1. wurtzite AlN [P63mc], Ta on Al's site, charge -1, spin 3/2, about Cs symmetry, nucleus: Al with 4 N at 1.85 to 1.91 Å, 3.34 Å from the atom with the most spin: r2SCAN on HSE06 geometries (remark: sensitive to the k-mesh) ²⁷Al C<sub>Q</sub> -3.69 MHz, Voronoi spin population of the atom 0.018 electrons
2. alpha-Al<sub>2</sub>O<sub>3</sub>, nearest-neighbor Hf<sub>Al</sub>–H<sub>i</sub> pair, charge -1, spin 1/2, about C1 symmetry, nucleus: Al with 6 O at 1.84 to 2.00 Å, 3.45 Å from the atom with the most spin: PBEsol on HSE06 geometries ²⁷Al C<sub>Q</sub> -5.09 MHz, Voronoi spin population of the atom 0.005 electrons